First-principles data

compound  symmetry  system  method  remark  result
Ag3AuO2  R-3m, rhombohedral  -  GGA-PBEsol  -  directionally averaged hole effective mass (harmonic mean) 0.384 m₀
Li3PTe4  P-43m, cubic  -  HSE  -  effective mass of electrons 0.69 m₀
ordered Cd0.5Hg0.25Zn0.25Te  P3m1, trigonal  -  GGA-PBEsol  -  formation energy -0.3 eV/atom
Co10TiAl  Imm2  -  EAM (force field)  -  polycrystalline shear wave velocity 2.649 km s⁻¹; elastic Debye temperature θD 387.6 K
ZnS  P3m1, trigonal  +1.6% biaxial strain in the (0001) plane  Stillinger-Weber (force field)  -  E_strain 2.897 meV per atom; mean in-plane stress (negative in compression) 1.470 GPa
CaZnHf2O6  Imm2, orthorhombic  -  r²SCAN  -  ε(0) 31
Sc2O2S  P-3m1  -  SevenNet-0 (machine-learned potential)  -  bulk elastic modulus 137 GPa
ordered In0.25Ga0.75P0.75As0.25  Amm2, orthorhombic  +1% uniaxial strain along [001]  GGA-PBEsol  -  lowest ω_opt(Γ) (< 0 if imaginary) 56.46 cm-1
Hg7S3SeTe3  R3m, rhombohedral  on the lattice of Cd7S3SeTe3  r²SCAN  without LO-TO splitting  ω_max(Γ) 270 cm-1
Sc2PBi  P6_3/mmc, hexagonal  +1% biaxial strain in the (11-20) plane  r2SCAN+SOC  -  mean density of states in a window of roughly ±0.2 eV centred on EF 0.484 states/eV per atom; E_strain 1.890 meV per atom; mean in-plane stress (negative in compression) 1.235 GPa
Ti4S5Te3  P3m1  +2.4% uniaxial strain along [11-20], other dimensions held  r2SCAN+D3(BJ)  -  mean density of states in a window of roughly ±0.4 eV centred on EF 0.487 states/eV per atom; E_strain 3.914 meV per atom; tension-positive uniaxial stress 2.478 GPa
Ba2PdCuP2  P-6m2, hexagonal  -  r²SCAN  -  ρ × λ parallel to the c axis 9808 10⁻¹⁶ Ω m²